First-principles data

[r2SCAN meta-GGA] monoclinic Ni₃Cu₂Zn₂ (space group C2/m): CIELAB lightness L* = 83, a* (CIELAB colour) = 0.00, CIELAB b* = 5, C*_ab = 5